Computed values

## a free-standing (100) film of 6 cation layers cut from polar orthorhombic (Pca21) HfO2, polar axis c, 1×2 cell, bare, doped with 1 Al for Hf and 1 F for O per 51 Å² cell, dopants in the outermost cation layer
r2SCAN+rVV10 results
remark: not checked against measurements
mean change on doping in the bond vectors of cation layer 1 (counted from the face near the dopants): 0.35 Å
mean change on doping in the bond vectors of cation layer 2 (counted from the face near the dopants): 0.17 Å
mean change on doping in the bond vectors of cation layer 3 (counted from the face near the dopants): 0.06 Å
mean change on doping in the bond vectors of cation layer 4 (counted from the face near the dopants): 0.03 Å
mean change on doping in the bond vectors of cation layer 5 (counted from the face near the dopants): 0.02 Å
mean change on doping in the bond vectors of cation layer 6 (counted from the face near the dopants): 0.01 Å

## a free-standing (100) film of 6 cation layers cut from polar orthorhombic (Pca21) Hf0.5Zr0.5O2, polar axis c, Hf and Zr in alternate planes, 1×2 cell, bare, doped with 1 Sr for Hf and 1 O vacancy per 51 Å² cell, dopants in the middle layers
r2SCAN+rVV10 results
remark: not checked against measurements
mean change on doping in the bond vectors of cation layer 1 (counted from the face with the higher vacuum level before doping): 0.42 Å
mean change on doping in the bond vectors of cation layer 2 (counted from the face with the higher vacuum level before doping): 0.48 Å
mean change on doping in the bond vectors of cation layer 3 (counted from the face with the higher vacuum level before doping): 0.43 Å
mean change on doping in the bond vectors of cation layer 4 (counted from the face with the higher vacuum level before doping): 0.16 Å
mean change on doping in the bond vectors of cation layer 5 (counted from the face with the higher vacuum level before doping): 0.04 Å
mean change on doping in the bond vectors of cation layer 6 (counted from the face with the higher vacuum level before doping): 0.03 Å

## substrate-free Hf0.5Zr0.5O2 film 6 cation layers thick, cut parallel to the (001) plane of the monoclinic P21/c crystal, alternate Hf and Zr planes, 2×1 cell, no passivation, 2 Gd for Hf and 1 V_O per 53 Å² of cell area, dopants just beneath the outermost cation layer of the face with the lower vacuum level before doping
r2SCAN+rVV10 results
remark: not checked against measurements; includes a lasting rearrangement of the host
mean change on doping in the bond vectors of cation layer 1 (counted from the face with the higher vacuum level before doping): 0.05 Å
mean change on doping in the bond vectors of cation layer 2 (counted from the face with the higher vacuum level before doping): 0.06 Å
mean change on doping in the bond vectors of cation layer 3 (counted from the face with the higher vacuum level before doping): 0.10 Å
mean change on doping in the bond vectors of cation layer 4 (counted from the face with the higher vacuum level before doping): 0.24 Å
mean change on doping in the bond vectors of cation layer 5 (counted from the face with the higher vacuum level before doping): 0.68 Å
mean change on doping in the bond vectors of cation layer 6 (counted from the face with the higher vacuum level before doping): 0.58 Å

## substrate-free Hf0.5Zr0.5O2 film 6 cation layers thick, cut parallel to the (101) plane of the tetragonal P42/nmc crystal, indexed on a 3.6 × 3.6 × 5.2 Å cell, Hf and Zr in alternate planes, bare, doped with 1 Y for Hf and 1 interstitial H per 45 Å² cell, dopants in the middle layers
r2SCAN+rVV10 results
remark: not checked against measurements; the doped film is only metastable
mean change on doping in the bond vectors of cation layer 1 (counted from the surface, mean of both faces): 0.12 Å
mean change on doping in the bond vectors of cation layer 2 (counted from the surface, mean of both faces): 0.11 Å
mean change on doping in the bond vectors of cation layer 3 (counted from the surface, mean of both faces): 0.22 Å